Crystal & Case & Functional & Remark & Result \\
\hline
amorphous oxide of In and Zn in the atomic ratio 2:1 & In atom (bonded to 5 O; 2.82 Å from the defect) at interstitial H (charge -1; as a hydroxyl; nearest metals Zn at 2.4 Å, Zn at 2.5 Å, In at 2.7 Å, In at 2.8 Å and In at 3.0 Å) & HSE06 on r2SCAN geometries & such values missed their lab check, which had only other elements; a learned potential made the glass; metals trap two of the electrons, and in HSE06 such forms are almost never as stable as charge +1; includes a lasting rearrangement of the glass; the sign means little, as η is near 1 & quadrupole coupling C_Q of ¹¹⁵In 185 MHz \\
a-InGaZnO (In:Ga:Zn = 2:3:1) & In atom (bonded to 5 O; 2.18 Å from the defect) at an O vacancy (charge +2; the missing O was bonded to 1 In and 2 Ga; nearest metals Ga at 2.2 Å, In at 2.2 Å, Ga at 2.8 Å, Zn at 3.0 Å and In at 3.1 Å) & HSE06 on r2SCAN geometries & such values missed their lab check, which had only other elements; a learned potential made the glass & quadrupole coupling C_Q of ¹¹⁵In 345 MHz \\
amorphous oxide of In and Zn in the atomic ratio 5:1 & In atom (bonded to 6 O; 2.99 Å from the defect) at an O vacancy holding one H (charge -1; as H on metal; the missing O was bonded to 4 In; nearest metals In at 1.7 Å, In at 2.4 Å, In at 2.4 Å, In at 2.8 Å and Zn at 3.4 Å) & HSE06 on r2SCAN geometries & such values missed their lab check, which had only other elements; a learned potential made the glass; metals trap two of the electrons, and in HSE06 such forms are almost never as stable as charge +1 & quadrupole coupling C_Q of ¹¹⁵In 177 MHz \\
amorphous oxide of In and Ga in the atomic ratio 2:1 & In atom (bonded to 6 O at 2.13 to 2.25 Å) (the lower in coupling of 2 such), defect-free, melt-quenched sample 4 & r2SCAN meta-GGA & such values missed their lab check, which had only other elements; a learned potential made the glass & quadrupole coupling C_Q of ¹¹⁵In -70 MHz; field-gradient asymmetry η 0.85 \\
amorphous In2O3 & In atom (with a share of the trapped electrons; neighbours O at 2.16, 2.16, 2.26, 2.37 and 2.58 Å; nearest metal In at 2.86 Å; 3.84 Å from the defect) at interstitial H (charge -1; as a hydroxyl; nearest metals In at 2.4 Å, In at 2.5 Å, In at 2.7 Å, In at 2.9 Å and In at 2.9 Å) & r2SCAN meta-GGA & such values missed their lab check, which had only other elements; a learned potential made the glass; it may ionize in a larger cell; metals trap two of the electrons, and in HSE06 such forms are almost never as stable as charge +1; includes a lasting rearrangement of the glass & quadrupole coupling C_Q of ¹¹⁵In 221 MHz; field-gradient asymmetry η 0.19 \\
amorphous In-Ga oxide (In:Ga = 1:1) & In atom (bonded to 6 O at 2.05 to 2.43 Å) (the higher in coupling of 2 such), defect-free, quenched sample 7 & HSE06 on r2SCAN geometries & such values missed their lab check, which had only other elements; a learned potential made the glass & quadrupole coupling C_Q of ¹¹⁵In -213 MHz \\
a-InGaZnO (In:Ga:Zn = 3:1:1) & In atom (bonded to 5 O; 3.99 Å from the defect) at an O vacancy holding one H (charge -1; as H on metal; the missing O was bonded to 4 In; nearest metals In at 2.2 Å, In at 2.3 Å, In at 2.5 Å, In at 2.6 Å and Ga at 3.5 Å) & r2SCAN meta-GGA & such values missed their lab check, which had only other elements; a learned potential made the glass; it may ionize in a larger cell; metals trap two of the electrons, and in HSE06 such forms are almost never as stable as charge +1 & quadrupole coupling C_Q of ¹¹⁵In 168 MHz; field-gradient asymmetry η 0.67 \\
amorphous oxide of In and Ga in the atomic ratio 1:2 & In atom (bonded to 6 O at 2.06 to 2.43 Å), defect-free, melt-quenched sample 4 & r2SCAN meta-GGA & such values missed their lab check, which had only other elements; a learned potential made the glass & quadrupole coupling C_Q of ¹¹⁵In 315 MHz; field-gradient asymmetry η 0.39 \\
a-InGaZnO (In:Ga:Zn = 1:3:6) & In atom (bonded to 5 O at 2.12 to 2.23 Å), defect-free, melt-quenched sample 6 & r2SCAN meta-GGA & such values missed their lab check, which had only other elements; a learned potential made the glass & quadrupole coupling C_Q of ¹¹⁵In 190 MHz; field-gradient asymmetry η 0.28 \\
a-InGaZnO (In:Ga:Zn = 2:1:2) & In atom (bonded to 4 O and 1 H; to 5 O without the defect; 2.16 Å from the defect) at an O vacancy holding one H (charge +1; as H on metal; the missing O was bonded to 1 In, 1 Ga and 1 Zn; nearest metals Ga at 1.7 Å, In at 2.3 Å, Zn at 2.4 Å, In at 3.3 Å and Zn at 3.3 Å) & LAK on r2SCAN geometries & such values missed their lab check, which had only other elements; a learned potential made the glass & quadrupole coupling C_Q of ¹¹⁵In -275 MHz \\
a-InGaZnO (In:Ga:Zn = 3:2:1) & In atom (bonded to 6 O; 2.56 Å from the defect) at interstitial H (charge -1; as a hydroxyl; nearest metals Ga at 2.5 Å, In at 2.6 Å, Zn at 2.6 Å, Zn at 3.0 Å and In at 3.1 Å) & r2SCAN meta-GGA & such values missed their lab check, which had only other elements; a learned potential made the glass; it may ionize in a larger cell; metals trap two of the electrons, and in HSE06 such forms are almost never as stable as charge +1; includes a lasting rearrangement of the glass & quadrupole coupling C_Q of ¹¹⁵In 120 MHz; field-gradient asymmetry η 0.88 \\
a-InGaZnO (In:Ga:Zn = 4:1:1) & In atom (bonded to 6 O; 3.40 Å from the defect) at interstitial H (charge -1; as H on metal; nearest metals Ga at 1.6 Å, In at 2.0 Å, In at 3.1 Å, In at 3.3 Å and In at 3.4 Å) & LAK on r2SCAN geometries & such values missed their lab check, which had only other elements; a learned potential made the glass; usually not the lowest form at this charge; includes a lasting rearrangement of the glass & quadrupole coupling C_Q of ¹¹⁵In -336 MHz \\